First-principles data

We ran DFT-r2SCAN on Ir2VTa (P4/mmm, tetragonal) (P4/mmm order with 100% unlike pairs) (remark: doubtful) and found that its E − E(P4/mmm order, 0% unlike pairs) is -0.209 meV per atom.